DFT results

Pd$_8$SiSb$_2$ (C2/m) by r2SCAN → calculated band gap with SOC 0.00 eV